{"formula": "InSb (indium(III) antimonide)", "sg": "F-43m", "case": "coherent twin interface on the (111) plane, a rotation twin, under 2% compressive biaxial strain in the plane", "xc": "PBEsol on r²SCAN geometries", "electron potential-energy step across the fault, towards the cation face [eV]": -0.007}
{"formula": "InAs", "sg": "F-43m", "case": "intrinsic stacking fault on (111), under 2% tensile biaxial strain in the plane", "xc": "LDA on r²SCAN geometries", "electron potential-energy step across the fault, towards the cation face [eV]": 0.030}
{"formula": "CdTe (cadmium telluride)", "sg": "F-43m", "case": "twinned slab bounded by two (111) twin boundaries three interplanar spacings apart, both faces together", "xc": "HSE06 on r²SCAN geometries", "electron potential-energy step across the fault, towards the cation face [eV]": 0.017}
{"formula": "GaN (gallium(III) nitride)", "sg": "P63mc", "case": "intrinsic I2 fault on the (0001) plane, under 3% compressive strain along the plane's normal, counting the work against that constant stress", "xc": "PBEsol on r²SCAN geometries", "electron potential-energy step across the fault, towards the cation face [eV]": -0.260}
{"formula": "BN (boron nitride)", "sg": "F-43m", "case": "intrinsic SF on (111), under 3% tensile strain along the plane's normal, counting the work against that constant stress", "xc": "LDA on r²SCAN geometries", "electron potential-energy step across the fault, towards the cation face [eV]": 0.069}
{"formula": "SiC (silicon carbide)", "sg": "P63mc", "case": "3SSF (5,3) on (0001), 4H polytype, Zhdanov numbers counted towards the Si face", "xc": "HSE06 on r²SCAN geometries", "electron potential-energy step across the fault, towards the cation face [eV]": -0.260}
{"formula": "ZnTe (zinc telluride)", "sg": "F-43m", "case": "extrinsic stacking fault (ESF) on (111)", "xc": "HSE06 on r²SCAN geometries", "electron potential-energy step across the fault, towards the cation face [eV]": -0.013}
{"formula": "BeO (beryllia)", "sg": "P63mc", "case": "intrinsic I2 fault on the (0001) plane, under 2% tensile biaxial strain in the plane", "xc": "HSE06 on r²SCAN geometries", "electron potential-energy step across the fault, towards the cation face [eV]": -0.332}
{"formula": "CdSe (cadmium selenide)", "sg": "P63mc", "case": "I3 stacking fault, also called T2, on the (0001) plane", "xc": "PBEsol on r²SCAN geometries", "electron potential-energy step across the fault, towards the cation face [eV]": -0.043}
{"formula": "AlP", "sg": "F-43m", "case": "inclusion of four hexagonally stacked layers on (111), both faces together", "xc": "HSE06 on r²SCAN geometries", "electron potential-energy step across the fault, towards the cation face [eV]": 0.143}
{"formula": "GaSb (gallium antimonide)", "sg": "F-43m", "case": "intrinsic SF on (111), under 2% tensile biaxial strain in the plane", "xc": "HSE06 on r²SCAN geometries", "remark": "the cell has little or no gap", "electron potential-energy step across the fault, towards the cation face [eV]": -0.009}
{"formula": "GaAs (gallium(III) arsenide)", "sg": "F-43m", "case": "intrinsic SF on (111), under 3% tensile strain along the plane's normal, counting the work against that constant stress", "xc": "HSE06 on r²SCAN geometries", "electron potential-energy step across the fault, towards the cation face [eV]": 0.004}
{"formula": "ZnO (zinc(II) oxide)", "sg": "P63mc", "case": "I1 stacking fault on (0001), under 2% tensile biaxial strain in the plane", "xc": "HSE06 on r²SCAN geometries", "electron potential-energy step across the fault, towards the cation face [eV]": -0.154}
{"formula": "GaP (gallium(III) phosphide)", "sg": "F-43m", "case": "intrinsic SF on (111), under 3% compressive strain along the plane's normal, counting the work against that constant stress", "xc": "LDA on r²SCAN geometries", "electron potential-energy step across the fault, towards the cation face [eV]": -0.023}
{"formula": "ZnS (zinc sulphide)", "sg": "F-43m", "case": "extrinsic stacking fault (ESF) on (111)", "xc": "LDA on r²SCAN geometries", "electron potential-energy step across the fault, towards the cation face [eV]": 0.006}
{"formula": "AlSb", "sg": "F-43m", "case": "intrinsic stacking fault on (111), under 2% compressive biaxial strain in the plane", "xc": "LDA on r²SCAN geometries", "electron potential-energy step across the fault, towards the cation face [eV]": 0.000}